Simulation summary

Calculations on the rupture of the Si–N linkage of Si(NH<sub>2</sub>)<sub>3</sub>–NH<sub>2</sub> (a molecular model of silicon nitride) on reaction with the F⁻ ion in water (no extra explicit waters, [etchant] = 1 mol/L, by an associative mechanism) with DLPNO-CCSD(T)/CBS//B3LYP-D4 plus ωB97M-V/SMD solvation (remark: this method missed its lab check; with so few waters the separated reactants lie too high, so the etchant seems too reactive) yield a relative Gibbs energy of the pre-reactive complex (25 °C, separated reactants as zero) of 5.5 kJ mol⁻¹, a ΔG<sub>TS1</sub> relative to the sum of the isolated reactants (Si–F bond making, T = 25 °C) of 29.6 kJ mol⁻¹, a relative Gibbs energy of the intermediate adduct (25 °C, separated reactants taken as zero) of 0.2 kJ mol⁻¹, a Gibbs free energy of TS2 (Si–N bond cleavage) relative to the separated reactants at 25 °C of 95.9 kJ mol⁻¹ and a Gibbs energy ΔG of the post-reactive complex relative to the reactants at infinite separation (25 °C) of 37.5 kJ mol⁻¹.